Ta incorporated on the Zn sublattice (TaZn) in wurtzite ZnSe (No. 186) (12.5% Ta doping) was studied in DFT (LDA) (remark: doubtful: the moment doesn't fit the electron count, so bands are partly filled on this k-mesh), where its total magnetic moment per cell equals 2.847 μ_B and its highest spin magnetic moment among all atomic sites equals 2.070 μ_B.
Within DFT (PBEsol), Be substituting for As in TaAs (I41md) (1 in 18) is found to have a substitutional energy of 2.84 eV.
Within hybrid DFT (HSE06), As incorporated on the C sublattice (AsC) (4-fold site) in GeSi₃C₃Sn (No. 38) (1/12 substitution) is found to have an electronic density of states near the Fermi level (within about 0.4 eV) of 0.077 states/eV per atom.
Within DFT (r2SCAN), a (311)-oriented film of YbAl₃ (approx. thickness 8 Å, In instead of the outermost Al) is found to have a vacuum work function of 3.56 eV.
the (010) Sc₃AsTe₂ surface (No. 15) (18.0 Å thick film) was studied in DFT (r2SCAN), where its ⟨dNN⟩ equals 2.763 Å, its geometric slab thickness excluding atomic radii equals 16.81 Å and its minimum interatomic distance equals 2.661 Å.
RaO (No. 225) was studied in hybrid DFT (HSE06), where its unit-cell edge length a equals 5.713 Å, its volumetric mass density equals 8.622 g/cm^3, its ⟨dNN⟩ equals 2.856 Å and its minimum interatomic distance equals 2.856 Å.
A neutral Gd interstitial (Gdᵢ) in CsGdTe₄ (No. 125) (24-atom supercell) was studied in hybrid DFT (HSE06) (remark: doubtful), where its total magnetic moment per cell equals 34.5 μ_B and its highest spin magnetic moment among all atomic sites equals 6.905 μ_B.
Within PBEsol+DMFT, CoPt3 (Pm-3m) is found to have a maximum dynamically screened moment of a d shell in the paramagnetic state of 1.679 μ_B and a largest equal-time local magnetic moment of any d shell of 1.952 μ_B.
the (100) SrMgAgSn₂ surface (No. 119) (11.5 Å thick film) was studied in hybrid DFT (HSE06) (remark: doubtful: it includes the strain energy of another functional's geometry), where its specific surface energy equals 0.80 J/m^2.
Zn₃Se₂Te (No. 119) was studied in DFT (LDA) (remark: doubtful: it includes the strain energy of another functional's geometry), where its ΔHf equals -0.56 eV per atom.
the (112̄0) MgHgZn₂S₄ surface (No. 160) (9.8 Å thick film) was studied in DFT (LDA), where its EA equals 4.05 eV.
In substituting for Pb (next to 6 Se) in MgPb5S2Se4 (P-1) (1 in 20) was studied in DFT (PBEsol), where its unit-cell edge length a equals 4.191 Å, its length of lattice vector b equals 8.421 Å, its c-axis lattice parameter equals 9.417 Å, its average distance from the impurity site to the 6 nearest atoms equals 2.995 Å and its volume change per atom equals -0.533 %.
A neutral Te-site vacancy (VTe) (site 2 of 2) in CdHgTe₂ (No. 14) (32-atom supercell) was studied in evGW0@r²SCAN, where its computed widest band gap in the vicinity of the Fermi level equals 1.459 eV and its computed ε(lowest unoccupied) − ε(highest occupied) equals 1.459 eV.
In₃Ga₂P₅ (No. 44) was studied in DFT (r2SCAN), where its ΔHf equals -0.42 eV per atom.
Within MACE-MPA-0 (machine-learned potential), CaNi2Ga2 (I4/mmm) is found to have a cell volume per atom of 17.1 Å³ per atom.
the (101̄0) MgZr₆Bi₂ surface (No. 189) (13.5 Å thick film) was studied in DFT (LDA) (remark: doubtful: it includes the strain energy of another functional's geometry), where its specific surface energy equals 1.58 J/m^2.
Within hybrid DFT (HSE06), Ti4AlCNO (Imm2) is found to have an electronic density of states near the Fermi level (within about 0.4 eV) of 0.220 states/eV per atom.
Within hybrid DFT (HSE06), In₃Ga₃As₂Sb₄ (No. 21) is found to have a ΔHf of 0.03 eV per atom.
Within hybrid DFT (HSE06), the (101) Fe₂Ir₃Zn surface (No. 123) (10.4 Å thick film) is found to have a computed energy gap of 0.00 eV.
Within DFT (r2SCAN), Hf₅BN₄ (No. 87) is found to have an electronic density of states near the Fermi level (within about 0.4 eV) of 0.237 states/eV per atom.
Within DFT (r2SCAN), Cl incorporated on the F sublattice (ClF) (site 1 of 5) in NaZr₂TiF₁₁ (No. 12) (1/22 substitution) is found to have a total magnetic moment per cell of 4 μ_B and a highest spin magnetic moment among all atomic sites of 1.425 μ_B.
Within DFT (r2SCAN), Bi incorporated on the Ti sublattice (BiTi) in B2 TiCo (1/16 substitution) is found to have a substitutional energy of 1.79 eV.
A two-dimensional crystal of HfSTe (No. 6) (layer number N = 1) was studied in DFT (LDA), where its electronic density of states near the Fermi level (within about 0.2 eV) equals 0.153 states/eV per atom.
the (101) FeAuZn surface (No. 129) (11.3 Å thick film) was studied in hybrid DFT (HSE06) (remark: doubtful: it includes the strain energy of another functional's geometry), where its specific surface energy equals 1.24 J/m^2.